compound & symmetry & functional & result \\
\hline
C$_6$H$_{16}$Cl$_6$HfN$_2$S$_2$ & P2$_1$/c & r2SCAN+rVV10 shifted to the HSE06 gap & n at 589 nm along the indicatrix axis 30° from the crystallographic c axis 1.69; n$_b$(589 nm) 1.81; refractive index for 589 nm light polarised at an angle of 50° to the a-axis 1.87 \\
MgMn$_5$Ti(PO$_4$)$_6$ & P1 & r2SCAN+U & elastic stiffness C11 190 GPa; elastic stiffness C12 70.7 GPa; elastic stiffness C13 88.5 GPa; elastic stiffness C22 132 GPa; elastic stiffness C23 66.9 GPa; elastic stiffness C33 153 GPa \\
LaYAg$_2$Bi$_4$ & P4mm & r2SCAN+rVV10 & L* value 77; a* value 1; CIELAB b* -1; C* (CIELAB color) 1 \\
LaCuSi$_3$ & I4mm & r2SCAN meta-GGA & mean atomic volume 17.8 Å3/atom \\